Computed values

Compound; Space group; Case; Method; Remark; Formation enthalpy [eV]
ordered Ga0.8Al0.2Sb; I-4, #82; neutral missing antimony atom (next to 4 Ga), 30-atom cell, μi = μi(pure element); SCAN; doubtful: it includes the strain energy of another functional's geometry; 3.24
NbCoGe; F-43m, #216; neutral native cobalt interstitial, 48-atom cell, μi = μi(pure element); PET-OMat-S (machine-learned potential); -; 1.00
WMoSe2Te2; -; neutral W-on-Mo antisite in a sheet, 36-atom cell, from the pure elements; DFT (r2SCAN); -; 0.57
HfSb2; P4/nmm, #129; neutral missing hafnium atom, Sb-rich case, periodic cell with 24 atoms; hybrid DFT (HSE06); doubtful: it includes the strain energy of another functional's geometry; 1.52
LaPd2Al2; P4/nmm, #129; neutral palladium antisite on the aluminum site (4-fold site), 30-atom cell, μi = μi(pure element); DFT (r2SCAN); -; 0.54
AuAg12Sn3; Amm2, #38; neutral tin antisite on the silver site (site 6 of 7), 32-atom cell, μi = μi(pure element); DFT (LDA); doubtful: it includes the strain energy of another functional's geometry; -0.27
Nb7Ir6; R-3m; neutral N interstitial, 52-atom cell, Ir-rich; DFT (PBEsol); -; -0.74
Al2NP; Pmn2_1, #31; neutral native nitrogen interstitial, 32-atom cell, μi = μi(pure element); hybrid DFT (HSE06); doubtful: it includes the strain energy of another functional's geometry; 0.89
Bi3SbSe3Te3; Cm, #8; neutral antimony antisite on the bismuth site (site 1 of 3), 30-atom cell, μi = μi(pure element); DFT (LDA); doubtful: it includes the strain energy of another functional's geometry; 0.25
YCu3O4; Pm-3n; neutral C interstitial, 32-atom cell, from the pure elements; hybrid DFT (HSE06); doubtful: it includes the strain energy of another functional's geometry; 2.97
β-KP2SbSe6; P2_1, #4; neutral selenium antisite on the antimony site, 40-atom cell, μi = μi(pure element); hybrid DFT (HSE06); -; 1.92
BaNb2O6; C2/m; neutral Cu interstitial, 27-atom cell, from the pure elements; AM05; doubtful: it includes the strain energy of another functional's geometry; 2.66
Mg3Zn4S7; Cm, #8; neutral missing sulfur atom (site 7 of 7), 42-atom cell, μi = μi(pure element); hybrid DFT (HSE06); doubtful: it includes the strain energy of another functional's geometry; 4.08
MnSb4Se7; C2/m, #12; neutral missing antimony atom (6-fold site), 36-atom cell, μi = μi(pure element); DFT (LDA); "not the ground state; doubtful: it includes the strain energy of another functional's geometry"; 1.86
NaBiZr2O6; C2/m; neutral O vacancy (3-fold site), 30-atom cell, from the pure elements; SevenNet-l3i5 (machine-learned potential); -; 4.38
MgTe; P4_2/mnm, #136; neutral copper interstitial, Mg-rich case, periodic cell with 32 atoms; DFT (LDA); doubtful: it includes the strain energy of another functional's geometry; 2.25
Cs3ReO5; Cmcm, #63; neutral missing oxygen atom (site 1 of 3), 36-atom cell, μi = μi(pure element); hybrid DFT (HSE06); -; 3.01
La6GeP2Te3; P-1; neutral La vacancy (next to 2 Ge, 1 P and 3 Te), 36-atom cell, from the pure elements; hybrid DFT (HSE06); doubtful: it includes the strain energy of another functional's geometry; 4.30
LaYSc6; P-6m2, #187; neutral lanthanum antisite on the scandium site (site 2 of 2), 24-atom cell, μi = μi(pure element); DFT (PBEsol); -; 0.10
Sc3Rh4Ga; R-3m, #166; neutral gallium antisite on the scandium site (14-fold site), 32-atom cell, μi = μi(pure element); DFT (PBEsol); -; 0.53
SrSnS3; Cmcm, #63; neutral native sulfur interstitial, 30-atom cell, μi = μi(pure element); optB86b-vdW; doubtful: it includes the strain energy of another functional's geometry; 1.12
BaRhBiO6; P312, #149; neutral native bismuth interstitial, 27-atom cell, μi = μi(pure element); DFT (PBEsol); -; -2.07
HfFe2Al; P4/mmm, #123; neutral iron antisite on the hafnium site, 32-atom cell, μi = μi(pure element); DFT (r2SCAN); doubtful: two programs disagree under PBEsol; 0.46
In2GaPSb2; P3m1; neutral Ga-on-P antisite, 24-atom cell, from the pure elements; r²SCAN+D3(BJ); -; 1.62
Pt2SnSb3; Pm; neutral Pt vacancy (next to 5 Sb and 1 Sn), 24-atom cell, from the pure elements; DFT (r2SCAN); -; 3.30
Rh6PtGa; C2/m, #12; neutral missing gallium atom, 32-atom cell, μi = μi(pure element); r²SCAN+D3(BJ)-ATM; -; 3.06
YRuPdSi2; I-4m2; neutral H interstitial, 25-atom cell, from the pure elements; DFT (r2SCAN); -; 0.29
WCrMn4; F-43m, #216; neutral tungsten antisite on the manganese site, 24-atom cell, μi = μi(pure element); MACE-MPA-0 (machine-learned potential); doubtful: the cells may differ in a second way, such as a distortion that only some of them made, so their differences needn't come from the stated change; 0.97
Nb2Pd9Sb; P4/mmm, #123; neutral missing palladium atom (site 2 of 4), 24-atom cell, μi = μi(pure element); hybrid DFT (HSE06); doubtful: it includes the strain energy of another functional's geometry; 2.62
Ba2CaRuO6; I4/m, #87; neutral missing barium atom, 30-atom cell, μi = μi(pure element); DFT (PBEsol); not the ground state; 7.10
Pt3Au2Cu4; C2/m, #12; neutral copper antisite on the platinum site (next to 3 Au, 6 Cu and 3 Pt), 36-atom cell, μi = μi(pure element); hybrid DFT (HSE06); doubtful: it includes the strain energy of another functional's geometry; -0.16
Cu3BiO4; Pm-3n; neutral H interstitial, 32-atom cell, from the pure elements; r²SCAN+SOC; doubtful: it includes the strain energy of another functional's geometry; 0.24